NiCp(NO) adsorbed on Ni/Si-terminated NiSi(111) precovered with 5.2 Cl per nm², cell cross-section 1.16 nm^2 by r²SCAN+rVV10//rev-vdW-DF2 (remark: the same calculation in rev-vdW-DF2 missed its lab check on clean surfaces; the layer rearranges into a higher form than its reference, and a lower one may exist; the search may have missed a lower arrangement of the layer) => adsorption energy (negative if bound) -2.23 eV, change in adsorption energy from the clean surface (positive if weaker) 1.04 eV
TiCl4 adsorbed on Al-terminated γ-TiAl(110) precovered with 17.5 Al per nm², 1.37 nm² cell by rev-vdW-DF2 (remark: this method missed its lab check on clean surfaces) => adsorption energy (negative if bound) -0.86 eV, change in adsorption energy from the clean surface (positive if weaker) 1.58 eV
CH3C(CH2)OH adsorbed on Al-terminated NiAl(100) by optB88-vdW//rev-vdW-DF2 (remark: the same calculation in rev-vdW-DF2 missed its lab check) => adsorption energy (negative if bound) -2.39 eV, formation energy (against CH4(g), H2O(g) and H2(g)) 0.93 eV
WOF adsorbed on Si-terminated tetragonal WSi2(112) precovered with 9.6 F per nm², 1.24 nm² cell by rev-vdW-DF2 (remark: this method missed its lab check on clean surfaces; the surface itself rearranges; the layer rearranges into a higher form than its reference, and a lower one may exist; may include a further rebuilding of the surface) => adsorption energy (negative if bound) -5.46 eV, change in adsorption energy from the clean surface (positive if weaker) 0.47 eV
Ru(PF3)5 adsorbed on Ru(0001) already carrying 5.7 CO adsorbates per square nanometre, cell cross-section 1.59 nm^2 by rev-vdW-DF2 (remark: this method missed its lab check on clean surfaces) => adsorption energy (negative if bound) -0.62 eV, change in adsorption energy from the clean surface (positive if weaker) -0.12 eV
adsorption of AsH3 on bare hexagonal La2O3(0001), non-dissociative adsorption, θ = 0.83 nm⁻² by rev-vdW-DF2//r²SCAN+rVV10 (remark: not checked against measurements) => adsorption energy (negative if bound) -0.30 eV
cyclo[CH2CH2CH2CH2CH2CH2] adsorbed on Al/Ru-terminated RuAl(110) by rev-vdW-DF2 (remark: this method missed its lab check) => adsorption energy (negative if bound) -0.75 eV, formation energy (against CH4(g) and H2(g)) 3.06 eV
SiH3(NiPr2) on anatase TiO2(101) with a fluorinated surface of 5.2 terminal F and 5.2 bridging F per nm², non-dissociative adsorption, θ = 0.86 nm⁻² by RPBE-D3//r²SCAN+rVV10 (remark: not checked against measurements; the gap nearly closes, so it's sensitive to the cell and method) => adsorption energy (negative if bound) -0.84 eV
AsH3 adsorbed on bare wurtzite ZnO(10-10), coverage 0.75 per nm², intact by RPBE-D3//r²SCAN+rVV10 (remark: not checked against measurements) => adsorption energy (negative if bound) -0.83 eV
H2O2 on clean GaN(10-10), non-dissociative adsorption, θ = 1.01 nm⁻² by ωB97M-V//r²SCAN+rVV10 (remark: not checked against measurements; at best metastable, as a reacted form is lower in r2SCAN+rVV10) => adsorption energy (negative if bound) -1.35 eV
NH3 adsorbed on the Ir(100) surface by r²SCAN+rVV10//rev-vdW-DF2 (remark: the same calculation in rev-vdW-DF2 missed its lab check) => adsorption energy (negative if bound) -1.55 eV
H2(ads) on (Co,Si)-terminated CoSi(100) (Si precoverage = 13.7 atoms/nm²), cell cross-section 1.17 nm^2 by r²SCAN+rVV10//rev-vdW-DF2 (remark: the same calculation in rev-vdW-DF2 missed its lab check on clean surfaces; the slab's lower magnetic state isn't used) => adsorption energy (negative if bound) -0.05 eV
NO adsorbed on the Rh(111) surface with 1.9 preadsorbed EtCp ligands per nm², cell cross-section 1.57 nm^2 by optB88-vdW//rev-vdW-DF2 (remark: the same calculation in rev-vdW-DF2 missed its lab check on clean surfaces) => adsorption energy (negative if bound) -2.76 eV
SiMe4 adsorbed on bare monoclinic HfO2(001), non-dissociative adsorption, θ = 0.95 nm⁻² by HSE06-D3//r²SCAN+rVV10 (remark: not checked against measurements; the surface is metastable, as it has a lower form) => adsorption energy (negative if bound) -0.77 eV
CH3 adsorbed on the PF3-precovered (3.0 nm⁻²), Al/Rh-terminated RhAl(110) surface, cell cross-section 1.01 nm^2 by rev-vdW-DF2 (remark: this method missed its lab check on clean surfaces) => adsorption energy (negative if bound) -1.94 eV, change in adsorption energy from the clean surface (positive if weaker) -0.02 eV
Mo((CH3)3CN)2Cl2 adsorbed on Mo(110) precovered with 11.4 Si per nm², cell cross-section 1.75 nm^2 by r²SCAN+rVV10//rev-vdW-DF2 (remark: the same calculation in rev-vdW-DF2 missed its lab check on clean surfaces; the surface itself rearranges; an adsorbed state may be short-lived) => adsorption energy (negative if bound) -3.04 eV
acetic acid adsorbed on fluorinated monoclinic ZrO2(001), with 7.5 bridging F per nm², non-dissociative adsorption, θ = 0.93 nm⁻² by rev-vdW-DF2//r²SCAN+rVV10 (remark: not checked against measurements) => adsorption energy (negative if bound) -1.39 eV
RuCp2 adsorbed on α-cristobalite SiO2(101) with 4.9 NH2 per nm², coverage 0.61 per nm², intact by RPBE-D3//r²SCAN+rVV10 (remark: not checked against measurements; the surface is metastable, as it has a lower form) => adsorption energy (negative if bound) -0.78 eV
iPrOH adsorbed on Si(100)-(2×1), with one F on each dimer atom, non-dissociative adsorption, θ = 0.85 nm⁻² by rev-vdW-DF2//r²SCAN+rVV10 (remark: not checked against measurements) => adsorption energy (negative if bound) -0.56 eV
TiCpCl3 adsorbed on Si-terminated C54-TiSi2(111) precovered with 13.9 H per nm², cell cross-section 1.36 nm^2 by r²SCAN+rVV10//rev-vdW-DF2 (remark: the same calculation in rev-vdW-DF2 missed its lab check on clean surfaces; the surface itself rearranges; may include a further rebuilding of the surface) => adsorption energy (negative if bound) -0.60 eV, change in adsorption energy from the clean surface (positive if weaker) -0.01 eV
HCl adsorbed on Si-terminated TaSi2(10-12) precovered with 9.2 Cl per nm², 1.53 nm² cell by rev-vdW-DF2 (remark: this method missed its lab check on clean surfaces; the surface itself rearranges; the layer has a lower arrangement that the search missed; may include a further rebuilding of the surface; the layer is metastable) => adsorption energy (negative if bound) -0.21 eV, change in adsorption energy from the clean surface (positive if weaker) 0.03 eV
AlH3(N(CH3)3) adsorbed on Al/Ir-terminated IrAl(110) precovered with 15.6 Ir per nm², cell cross-section 1.02 nm^2 by optB88-vdW//rev-vdW-DF2 (remark: the same calculation in rev-vdW-DF2 missed its lab check on clean surfaces; a bond is so stretched that an adsorbate may be little more than its pieces; an adsorbed state may be short-lived; it may split as it lands) => adsorption energy (negative if bound) -3.87 eV
atomic Cl adsorbed on Al-terminated Al3Ta(110) precovered with 8.6 Cl per nm², 1.4 nm² cell by r²SCAN+rVV10//rev-vdW-DF2 (remark: the same calculation in rev-vdW-DF2 missed its lab check on clean surfaces; the surface itself rearranges; an adsorbed state may be short-lived; the layer has a lower arrangement that the search missed; may include a further rebuilding of the surface) => adsorption energy (negative if bound) -3.20 eV
Mo(PF3)6 adsorbed at 3.6 CH3 nm⁻² precoverage on the Si-terminated tetragonal MoSi2(112) surface, cell cross-section 1.65 nm^2 by optB88-vdW//rev-vdW-DF2 (remark: the same calculation in rev-vdW-DF2 missed its lab check on clean surfaces) => adsorption energy (negative if bound) -0.83 eV, change in adsorption energy from the clean surface (positive if weaker) -0.10 eV
Nb(CH3)3Cl2 adsorbed on the Si-terminated NbSi2(10-12) surface precovered with 13.7 Si atoms/nm², cell cross-section 1.53 nm^2 by RPBE//rev-vdW-DF2 (remark: the same calculation in rev-vdW-DF2 missed its lab check on clean surfaces; an adsorbed state may be short-lived; a ligand has nearly left the adsorbed molecule; the layer has a lower arrangement that the search missed) => adsorption energy (negative if bound) 0.30 eV, change in adsorption energy from the clean surface (positive if weaker) -0.11 eV
magnesocene on pristine titanium (0001), non-dissociative adsorption, θ = 0.84 nm⁻² by rev-vdW-DF2 (remark: the same calculation in r2SCAN+rVV10 missed its lab check; the program warned about an electronic state; at best metastable, as a reacted form is lower in r2SCAN+rVV10) => adsorption energy (negative if bound) -3.33 eV
atomic N adsorbed on bare Au(111), coverage 0.86 per nm² by rev-vdW-DF2 (remark: the same calculation in r2SCAN+rVV10 missed its lab check; the real surface's reconstruction is left out) => adsorption energy (negative if bound) -2.78 eV, adsorption energy (against half a free N2 molecule) 2.38 eV
CH3 adsorbed on Al-terminated θ-CuAl2(001) precovered with 2.2 Me-amd per nm², 1.83 nm² cell, Me-amd: N,N'-dimethylacetamidinate by rev-vdW-DF2 (remark: this method missed its lab check on clean surfaces; the layer has a lower arrangement that the search missed) => adsorption energy (negative if bound) -2.35 eV
AlH3(N(CH3)3) adsorbed on Al/Co-terminated CoAl(110) precovered with 3.3 CH2CHCH2 per nm², 0.91 nm² cell by optB88-vdW//rev-vdW-DF2 (remark: the same calculation in rev-vdW-DF2 missed its lab check on clean surfaces) => adsorption energy (negative if bound) -2.66 eV
CO2/fluorinated rutile-SnO2(110) (F_t 4.7 nm⁻², F_br 4.7 nm⁻²), non-dissociative adsorption, θ = 0.78 nm⁻² by RPBE-D3//r²SCAN+rVV10 (remark: not checked against measurements; depends on the slab's thickness) => adsorption energy (negative if bound) -0.20 eV
PH3/fluorinated rutile-GeO2(110) (F_t 5.6 nm⁻², F_br 5.6 nm⁻²), non-dissociative adsorption, θ = 0.93 nm⁻² by ωB97M-V//r²SCAN+rVV10 (remark: not checked against measurements; depends on the slab's thickness) => adsorption energy (negative if bound) -0.23 eV
hexafluoroacetylacetone (enol) adsorbed on β-Si3N4(0001) with 6.0 OH and 6.0 NH per nm², non-dissociative adsorption, θ = 0.67 nm⁻² by r²SCAN+rVV10 (remark: not checked against measurements; the surface is metastable, as it has a lower form) => adsorption energy (negative if bound) -0.77 eV